Calculated properties

Measurements on Rh (fcc, Fm-3m) find a work function of 4.8 eV (photoelectric). At the optB88-vdW level, the (001) elemental rhodium surface (13.2 Å film) shows a work function of 5.4 eV.

According to HSE06, the (10-10) V<sub>2</sub>ScB<sub>6</sub> surface in P6/mmm, hexagonal (4.5 Å film) has a work function of 5.3 eV.